We ran PBEsol on ZnGeN2 (P2_1/c, No. 14) (-0.75% equibiaxial strain in (001)) and found that its lattice constant a is 5.441 Å, its lattice parameter b is 6.334 Å, its length of lattice vector c is 5.515 Å, its crystallographic density D_x is 5.802 g/cm³, its mean nearest-neighbour distance is 1.894 Å and its smallest first-neighbour distance of zinc is 1.968 Å.
When Zn2CaP2 (P-3m1, No. 164) (+1.5% equibiaxial strain in (10-10)) is calculated with MACE-MPA-0+D3(BJ) (machine-learned potential) (remark: without LO-TO splitting), the maximum zone-center phonon frequency (no LO-TO splitting) is 291 cm-1.
When RuSi2 (Fm-3m, No. 225) is calculated with PBEsol, the electronic density of states near the Fermi level (within about 0.2 eV) is 0.734 states/eV per atom and the average Fermi velocity is 5.720 10⁵ m/s.
We ran revTPSS on rock-salt SiC (Fm-3m) and found that its enthalpy of formation is 0.26 eV per atom. Experimentally, SiC (phase not stated) has a formation enthalpy of -65.3 kJ/mol, or -0.338 eV/atom (298 K, marked uncertain).
We ran PET-MAD-S 1.6 (machine-learned potential) on ordered Sn0.5Ge0.5O2 (Cmmm, No. 65) (-0.5% equibiaxial strain in (001)) and found that its mean atomic volume is 10.6 Å3/atom.
When W3Ti2HfN6 (P3m1, No. 156) is calculated with r2SCAN+SOC, the electronic density of states near the Fermi level (within about 0.4 eV) is 0.358 states/eV per atom.
When a 2D sheet of GaInSeTe2 is calculated with PBE (remark: doubtful: the cell's symmetry or starting geometry may have kept it from a lower structure), the mean nearest-neighbour distance is 2.702 Å, the thickness between the outermost atoms is 7.008 Å, the lattice constant a is 3.997 Å, the lattice parameter b is 7.397 Å and the average distance from the Ga site to its 6 nearest neighbors is 2.996 Å.
We ran PBE on Co2ErP (Pnma, No. 62) and found that its lattice constant a is 6.823 Å, its lattice parameter b is 6.320 Å and its length of lattice vector c is 5.186 Å.